Computed values

Formula	Symmetry	System	Functional	Electron work function [eV]
B4 Ca2 Ni1 Rh4(010) slab	Fmmm, no. 69	no spin	r²SCAN	2.64
HfTaC2	R-3m	(10-14) surface	r²SCAN	3.46
YbHg2	P6/mmm	(10-12) surface	r²SCAN	3.30
Zn1 Zr1(111) slab	Pm-3m, no. 221	-	r²SCAN	3.90
Co3 Fe2 Si1(100) slab	Cmmm, no. 65	-	r²SCAN	4.87
ZrMn6Sn6	P6/mmm	(10-11) surface	r²SCAN	4.39
Ho3 S4(201) slab	Cmmm, no. 65	-	r²SCAN	3.14
Mo1 V6(13-41) slab	R-3, no. 148	-	r²SCAN	4.08